Computed values

amorphous SiO2 with 4.1 OH per nm², reaction O-H* + RuO4 → O-RuO3(OH)* at a full inhibitor layer of 2,2,6,6-tetramethyl-3,5-heptanedione (enol) (bound by Hthd + OH* → C11H19O2* + H2O; 1.4 per nm²), less one molecule per cell,, 1.45 nm² cell, gas at 10 Pa by transition-state theory on rev-vdW-DF2//r²SCAN+rVV10 (remark: not checked against measurements; one patch of a glass that a learned potential made; the product can fall back, so it assumes a further step that takes 1 s; the slab has a lower form; with estimated vibrations) => common logarithm of the net per-site reaction rate in s⁻¹ at 150 °C, competition from other reactions ignored -20.3, common logarithm of the net per-site reaction rate in s⁻¹ at 250 °C, competition from other reactions ignored -18.8, common logarithm of the net per-site reaction rate in s⁻¹ at 350 °C, competition from other reactions ignored -17.7